First-principles data

OH- and NH-terminated β-Si3N4(0001) (6.0 OH/nm², 6.0 NH/nm²), MoOF4 adsorbed, 1.50 nm² supercell | ωB97M-V//r2SCAN+rVV10 (remark: not checked against measurements; includes a surface proton's move; the slab has a lower form) | E_ads of the molecule (negative = bound): -1.17 eV
amorphous Al2O3 with 7.2 OH per nm², trimethylgallium adsorbed on a full inhibitor layer of (dimethylamino)trimethylsilane (bound by SiMe3(NMe2) + H* → SiC3H9* + C2H7N; 2.7 per nm²), less one molecule per cell,, 1.11 nm² cell | ωB97M-V//r2SCAN+rVV10 (remark: not checked against measurements; one patch of a glass that a learned potential made; the slab has a lower form) | E_ads of the molecule (negative = bound): -1.31 eV
bare Ru(0001) surface, (cyclopentadienyl)tris(dimethylamido)hafnium adsorbed on a full inhibitor layer of acetylacetone (enol) (bound by Hacac → C5H7O2* + ½ H2; 2.5 per nm²), 1.57 nm² supercell | optB88-vdW//r2SCAN+rVV10 (remark: not checked against measurements) | E_ads of the molecule (negative = bound): -1.21 eV
amorphous SiO2 with a methylated surface, used as a model of SiOCH, having 2.8 Si-CH3 and 1.4 OH per square nanometer, tricarbonyl(2,3-dimethylbutadiene)ruthenium adsorbed on a full inhibitor layer of bis(dimethylamino)dimethylsilane (bound by SiMe2(NMe2)2 + H* → SiC4H12N* + C2H7N; 0.7 per nm²), 1.45 nm² supercell | HSE06-D3(BJ)//r2SCAN+rVV10 (remark: not checked against measurements; one patch of a glass that a learned potential made; the slab may have a lower form) | E_ads of the molecule (negative = bound): -0.67 eV
bare W(110) surface, Mo(CO)6 adsorbed on a full inhibitor layer of benzaldehyde (bound by benzaldehyde → C7H5O* + ½ H2; 2.0 per nm²), 1.48 nm² supercell | r2SCAN+rVV10 (remark: not checked against measurements) | E_ads of the molecule (negative = bound): -0.68 eV
bare Cu(111) surface, trichloro(propyl)silane adsorbed, 0.88 nm² supercell | r2SCAN+rVV10 | E_ads of the molecule (negative = bound): -0.75 eV
a-HfO2 slab with 6.7 surface OH per nm², tetrakis(dimethylamido)hafnium adsorbed on a full inhibitor layer of bis(dimethylamino)dimethylsilane (bound by SiMe2(NMe2)2 + H* → SiC4H12N* + C2H7N; 1.7 per nm²), 1.19 nm² supercell | ωB97M-V//r2SCAN+rVV10 (remark: not checked against measurements; one patch of a glass that a learned potential made) | E_ads of the molecule (negative = bound): -1.04 eV
bare TiN(100), MoO2Cl2 adsorbed on a full inhibitor layer of hexanethiol (bound by HexSH → C6H13S* + ½ H2; 5.6 per nm²), 1.78 nm² cell | rev-vdW-DF2//r2SCAN+rVV10 (remark: not checked against measurements; its electronic state is in doubt) | E_ads of the molecule (negative = bound): -0.30 eV